DFT results

tetragonal Ni7Fe5Mn2 (P4/mmm), Ag atom occupying a Ni lattice site (Ag_{Ni}) (site 2 of 4), 7.14% Ag / TM / density of states within about 0.4 eV of the Fermi level: 0.899 states/eV per atom / spin polarisation near the Fermi level: 0.10 % / net spin moment of the cell: 40.62 μB / largest spin moment on one atom: 2.685 μB
tetragonal Au2Nb3 (I4/mmm), Sb atom occupying an Au lattice site (Sb_{Au}), 1 in 10 / vdW-DF-cx / density of states within about 0.4 eV of the Fermi level: 0.622 states/eV per atom